Calculated properties

Crystal & Case & Method & Remark & Result \\
\hline
am-InGaZnO$_{4}$ & O atom (bonded to 4 Zn; 3.94 Å from the defect) at interstitial H (charge +1; as a hydroxyl; nearest metals Zn at 2.4 Å, Ga at 2.5 Å, In at 2.8 Å, In at 2.9 Å and Zn at 2.9 Å) & r2SCAN & such values missed their lab check; a learned potential made the glass; includes a lasting rearrangement of the glass; the sign means little, as η is near 1 & ¹⁷O QCC (C_Q) 1.63 MHz; quadrupolar asymmetry parameter η$_{Q}$ 0.96 \\
amorphous In-Ga-O with In:Ga = 1:1 & O atom (bonded to 3 Ga; 2.73 Å from the defect) at interstitial H (charge -1; as H on metal; nearest metals Ga at 1.7 Å, In at 2.0 Å, Ga at 2.7 Å, In at 3.3 Å and In at 3.3 Å) & HSE06 on r2SCAN geometries & such values missed their lab check; a learned potential made the glass; usually not the lowest form at this charge & ¹⁷O QCC (C_Q) 5.82 MHz \\
amorphous In-Ga-Zn oxide (In:Ga:Zn = 2:1:1) & O atom (bonded to 3 In and 1 Zn; to 3 In without the defect; 3.76 Å from the defect) at an O vacancy (charge +2; the missing O was bonded to 2 In and 1 Ga; nearest metals In at 2.3 Å, Ga at 2.4 Å, In at 2.4 Å, In at 2.7 Å and Ga at 3.5 Å) & r2SCAN & such values missed their lab check; a learned potential made the glass; includes a lasting rearrangement of the glass & ¹⁷O QCC (C_Q) -1.03 MHz; quadrupolar asymmetry parameter η$_{Q}$ 0.56 \\
amorphous In-Ga-Zn oxide (In:Ga:Zn = 4:1:1) & O atom (bonded to 2 In, 1 Ga and 1 Zn; 3.68 Å from the defect) at an O vacancy holding one H (charge +1; as H on metal; the missing O was bonded to 4 In; nearest metals In at 2.0 Å, In at 2.3 Å, In at 2.6 Å, In at 2.6 Å and In at 3.5 Å) & r2SCAN & such values missed their lab check; a learned potential made the glass & ¹⁷O QCC (C_Q) -1.63 MHz; quadrupolar asymmetry parameter η$_{Q}$ 0.20 \\
amorphous In-Ga-Zn-O (In:Ga:Zn = 1:3:2) & O atom (bonded to 1 In, 1 Ga and 2 Zn; 3.50 Å from the defect) at an O vacancy holding one H (charge -1; as H on metal; the missing O was bonded to 1 Ga and 3 Zn; nearest metals Ga at 1.6 Å, Zn at 1.6 Å, Ga at 2.0 Å, Ga at 3.2 Å and Ga at 3.3 Å) & r2SCAN & such values missed their lab check; a learned potential made the glass; it may ionize in a larger cell; metals trap two of the electrons, and in HSE06 such forms are almost never as stable as charge +1 & ¹⁷O QCC (C_Q) -1.34 MHz; quadrupolar asymmetry parameter η$_{Q}$ 0.85 \\
amorphous Ga-Zn oxide (Ga:Zn = 2:1) & O atom (bonded to 3 Ga at 1.86 to 1.94 Å), defect-free, quenched sample 2 & HSE06 on r2SCAN geometries & such values missed their lab check; a learned potential made the glass & ¹⁷O QCC (C_Q) 6.25 MHz \\
amorphous In-Ga-Zn-O (In:Ga:Zn = 5:1:3) & O atom (bonded to 2 In and 1 Zn; 3.18 Å from the defect) at interstitial H (charge -1; as a hydroxyl; nearest metals Zn at 2.6 Å, In at 2.8 Å, In at 2.9 Å, In at 3.1 Å and In at 3.1 Å) & LAK on r2SCAN geometries & such values missed their lab check; a learned potential made the glass; metals trap two of the electrons, and in HSE06 such forms are almost never as stable as charge +1; includes a lasting rearrangement of the glass & ¹⁷O QCC (C_Q) 4.69 MHz \\
amorphous In-Ga-Zn-O (In:Ga:Zn = 4:2:3) & O atom (neighbours In at 2.10 Å (which has 5 O), In at 2.18 Å (5 O), In at 2.18 Å (5 O), In at 2.52 Å (6 O); 2.43 Å from the defect) at an O vacancy holding two H (charge 0; as two H on metals; the missing O was bonded to 3 In; nearest metals In at 1.9 Å, In at 2.2 Å, In at 2.3 Å, Zn at 2.9 Å and Zn at 3.2 Å) & LAK on r2SCAN geometries & such values missed their lab check; a learned potential made the glass & ¹⁷O QCC (C_Q) 2.14 MHz; quadrupolar asymmetry parameter η$_{Q}$ 0.70 \\